Calculated properties

We ran LC-ωPBE on Li2HgSnS2Te2 (#5) and found that its computed band gap is 6.37 eV.
We ran DFT-LDA on Os2As2TeSe (#2) (remark: doubtful: it includes the strain energy of another functional's geometry) and found that its ΔH_f is -0.25 eV atom⁻¹.